[r2SCAN+rVV10] RbC8Te [No. 12]: net spin moment = 0.00 μ_B/atom
[r²SCAN] W28Mo3N48 [No. 157] (remark: the magnetic order is undecided): maximum local magnetic moment = 0.11 μB, magnetization = 0.02 T, absolute DOS spin polarization at EF = 34 %, min(E_non-FM) − EFM = 2 meV per magnetic atom
[RPBE] (112) ThTcGaH2 surface [No. 63]: ΔE_ads of undissociated N2 at the RPBE level = -0.66 eV
[r²SCAN] RhIn2 [No. 70]: average volume per atom = 19.8 Å³/atom
[HSE] Na2GaRhSe4 [No. 10], elements: metals: minimum anti-site pair energy = 1.11 eV
[r²SCAN] Bi2Pt2O7 [Fd-3m]: volumetric mass density = 10.78 g/cm3, E_hull (compound itself excluded from the hull) = 10 meV per atom, energy of cohesion = 4.21 eV atom⁻¹
[r2SCAN+U] UTaO5 [No. 57]: average volume per atom = 14.1 Å³/atom
[r²SCAN] Ba5In3HfTa3O18 [No. 10]: G = 87 GPa, E = 221 GPa